{"compound": "NbTa3B", "space_group": "Cmcm, #63", "method": "r²SCAN+rVV10", "formation energy [eV/atom]": -0.34}
{"compound": "La2Ir5B4", "space_group": "Fmmm", "method": "DFT-r2SCAN", "formation energy [eV/atom]": -0.81}
{"compound": "GaF3", "space_group": "R-3c", "method": "r²SCAN+rVV10", "formation energy [eV/atom]": -2.93, "observed": "formation enthalpy -3.0134 eV/atom (hexagonal)"}
{"compound": "Ga3CoY4", "space_group": "Pmm2, #25", "method": "DFT-r2SCAN", "formation energy [eV/atom]": -0.54}